Calculated properties

r2SCAN gives rhombohedral intermetallic TaMo6 (space group #166) a density of electronic states g(E) within roughly 0.2 eV on either side of the Fermi level of 0.475 states/eV per atom.
r²SCAN+SOC gives tetragonal intermetallic ZrAg5 (space group #123) a density of electronic states g(E) within roughly 0.2 eV on either side of the Fermi level of 0.476 states/eV per atom.